r²SCAN on HSE06 geometries gives interstitial Zr in monoclinic ZrO2 [P21/c] (charge -1, spin 1/2, about C1 symmetry, nucleus: Zr with 7 O at 2.04 to 2.29 Å, 3.37 Å from the atom with the most spin) (remark: hardly checked against measurements for such a metal; much of the isotropic part may be the PAW potential's error; the isotropic part is numerically unsure by about 3 MHz; the orbital term is left out, and may be large; the isotropic part lacks core polarization; in a test radical the isotropic part was over 25% off the all-electron value) a ⁹¹Zr isotropic hyperfine coupling constant of -9.98 MHz.